Computed values

- SnGe2Si in I-42d, no. 122, at 600 kelvin: r²SCAN phonon thermal conductivity (κph) 13 W/(m·K), isotope-pure lattice thermal conductivity (LTC) 14 W/(m·K), lattice thermal conductivity at a grain size of 100 nm 5.6 W/(m·K), phonon thermal diffusivity 8.2 mm²/s, volumetric heat capacity at constant volume 1.64 MJ/(m³ K), heat-capacity-weighted anharmonic linewidth (% of frequency) 0.67
- claudetite (As2O3) in P21/c, no. 14, at 300 kelvin: r²SCAN+rVV10 a-axis phonon thermal conductivity κph 3.2 W/(m·K), κ_lat (b axis) 1.1 W/(m·K), lattice thermal conductivity κl in the c direction 2.4 W/(m·K)
- CaNbO3 in Pnma, no. 62, at 600 kelvin: r²SCAN phonon thermal conductivity (κph) 3.0 W/(m·K), isotope-pure lattice thermal conductivity (LTC) 3.1 W/(m·K), lattice thermal conductivity at a grain size of 100 nm 2.7 W/(m·K), phonon thermal diffusivity 0.96 mm²/s, volumetric heat capacity at constant volume 3.19 MJ/(m³ K), heat-capacity-weighted anharmonic linewidth (% of frequency) 4.9
- titanite (CaTiSiO5) in C2/c, no. 15, at 300 kelvin: r²SCAN phonon thermal conductivity (κph) 3.6 W/(m·K), isotope-pure lattice thermal conductivity (LTC) 3.6 W/(m·K), lattice thermal conductivity at a grain size of 100 nm 3.2 W/(m·K), phonon thermal diffusivity 1.4 mm²/s, volumetric heat capacity at constant volume 2.52 MJ/(m³ K), heat-capacity-weighted anharmonic linewidth (% of frequency) 3.8; vs experimental value: CaTiSiO5 (sphene): thermal conductivity 2.34 W/(m K)
- SrZn2WN4 in I-42m, no. 121, at 300 kelvin: r²SCAN a-axis phonon thermal conductivity κph 7.9 W/(m·K), κ_lat (b axis) 7.9 W/(m·K), lattice thermal conductivity κl in the c direction 5.2 W/(m·K)
- CdGa4P4S in R3m, no. 160, at 600 kelvin: r²SCAN phonon thermal conductivity (κph) 9.7 W/(m·K), isotope-pure lattice thermal conductivity (LTC) 9.9 W/(m·K), lattice thermal conductivity at a grain size of 100 nm 5.7 W/(m·K), phonon thermal diffusivity 5.1 mm²/s, volumetric heat capacity at constant volume 1.90 MJ/(m³ K), heat-capacity-weighted anharmonic linewidth (% of frequency) 1.6
- La7GdO12 in I212121, no. 24, at 300 kelvin: r²SCAN phonon thermal conductivity (κph) 5.9 W/(m·K), isotope-pure lattice thermal conductivity (LTC) 5.9 W/(m·K), lattice thermal conductivity at a grain size of 100 nm 3.3 W/(m·K), phonon thermal diffusivity 3.0 mm²/s, volumetric heat capacity at constant volume 1.98 MJ/(m³ K), heat-capacity-weighted anharmonic linewidth (% of frequency) 2.3
- HfZr2Ni4Bi2Sb2 in I-42m, no. 121, at 300 kelvin: r²SCAN a-axis phonon thermal conductivity κph 6.3 W/(m·K), κ_lat (b axis) 6.3 W/(m·K), lattice thermal conductivity κl in the c direction 5.5 W/(m·K)
- MgBe2Te3 in Cc, no. 9, at 300 kelvin: r²SCAN+rVV10 a-axis phonon thermal conductivity κph 16 W/(m·K), κ_lat (b axis) 15 W/(m·K), lattice thermal conductivity κl in the c direction 16 W/(m·K)
- MgFeV(P2O7)2 in P1, no. 1, at 600 kelvin: r²SCAN+U a-axis phonon thermal conductivity κph 2.1 W/(m·K), κ_lat (b axis) 1.8 W/(m·K), lattice thermal conductivity κl in the c direction 1.6 W/(m·K)
- Cu2ZnSiSeS3 in Cm, no. 8, at 600 kelvin: r²SCAN a-axis phonon thermal conductivity κph 3.3 W/(m·K), κ_lat (b axis) 2.9 W/(m·K), lattice thermal conductivity κl in the c direction 2.9 W/(m·K)
- BaBiAlO4 in P21/m, no. 11, at 300 kelvin: r²SCAN phonon thermal conductivity (κph) 1.2 W/(m·K), isotope-pure lattice thermal conductivity (LTC) 1.2 W/(m·K), lattice thermal conductivity at a grain size of 100 nm 0.97 W/(m·K), phonon thermal diffusivity 0.62 mm²/s, volumetric heat capacity at constant volume 1.85 MJ/(m³ K), heat-capacity-weighted anharmonic linewidth (% of frequency) 6.2